Compound; Case; Theory; Remark; ⁷¹Ga quadrupole coupling constant (C_Q) [MHz]
indium gallium oxide (amorphous, 1 In per 5 Ga); "Ga atom (bonded to 4 O; 3.64 Å from the defect) at an O vacancy holding one H (charge -1; as H on metal; the missing O was bonded to 1 In and 2 Ga; nearest metals Ga at 1.3 Å, Ga at 2.0 Å, In at 2.2 Å, Ga at 3.5 Å and Ga at 3.6 Å)"; LAK on r2SCAN geometries; "such values missed their lab check; a learned potential made the glass; metals trap two of the electrons, and in HSE06 such forms are almost never as stable as charge +1"; -8.9
gallium zinc oxide (amorphous, 5 Ga per 1 Zn); "Ga atom (bonded to 4 O; 3.60 Å from the defect) at an O vacancy holding two H (charge +2; as one H on metal and a hydroxyl; the missing O was bonded to 3 Ga; nearest metals Ga at 1.9 Å, Ga at 2.0 Å, Ga at 2.1 Å, Zn at 3.0 Å and Ga at 3.1 Å)"; LAK on r2SCAN geometries; "such values missed their lab check; a learned potential made the glass"; 14.6